Calculated properties

Compound & Space group & Functional & Calculated VBM–CBM gap [eV] \\
\hline
MgO₄ScV & P4₁22, no. 91 & HSE06 & 2.77 \\